DFT results

Lu on Al's site paired with one Al vacancy in Al2Lu (space group Fd-3m) was studied in GGA-PBEsol (remark: the same calculation in r2SCAN missed its lab check on diffusion in compounds), where its effective formation energy (stoichiometric crystal at 300 °C) equals 2.75 eV.

a Ge dangling bond (backed by two Si and one Ge) near the interface of SiO2 on relaxed Si0.75Ge0.25(001) (1.4 Å into the Si0.75Ge0.25 from interface 1) was studied in HSE (remark: one site in one model; shallow levels aren't counted), where its stable charge with the Fermi level at the VBM of Si0.75Ge0.25 equals 1 e and its stable charge with the Fermi level at the CBM of Si0.75Ge0.25 equals -1 e.